Simulation summary

Q: What does PBE0-D3(BJ) give for the gas-phase reaction Ti(allyl)Cl3 → TiCl3 + allyl?
A: The shortest Ti-C distance to the leaving group in the reactant geometry is 2.168 Å, the r_max(Ti–C), leaving ligand, reactant is 2.451 Å, the total Wiberg-Mayer bond order to the dissociating ligand is 1.16, the q_Bader(leaving ligand) in the reactant is -0.26 e and the bond snapping energy (electronic, unrelaxed fragments) is 240 kJ mol⁻¹.